Compound; Space group; System; Method; Remark; Result
RbNaZn₂P₂; P3̄m1; -; HSE; -; minimum optical phonon frequency ω_min at the Γ point (imaginary modes negative) 60.22 1/cm
GaAl₅P₅As; Cm; pressure: 3 GPa; r²SCAN; -; ε_s 9.8
Ca₂RhCuGa; Imm2; pressure: 1.5 GPa; HISS; -; cell volume per atom 20.5 Å3/atom
SrCu₂SiS₃Se; P1; -0.8% (001) biaxial strain; r²SCAN; without LO-TO splitting; top zone-centre optical mode 514 1/cm
Y₂LuAlS₆; R3; -; GGA-PBEsol; -; Debye characteristic temperature from elastic data 309.3 K
Ti2SiN; R3m; -; GGA-PBEsol; -; "stiffness matrix element C13 124.8 GPa; stiffness matrix element C33 386.1 GPa; stiffness matrix element C44 148.7 GPa; ħω_p (directional average) 4.791 eV; unscreened plasma energy in the basal plane 5.673 eV; ħω_p,c 2.121 eV"
YZn2GaAl; Imm2; -; GGA-PBEsol; -; "longitudinal sound speed in the polycrystalline material 5.287 km/s; v_t (polycrystal) 3.119 km/s; Debye characteristic temperature from elastic data 395.2 K"
Pb₃ZnS₂Te₂; R3m; -; N12; -; electron effective mass 0.64 m₀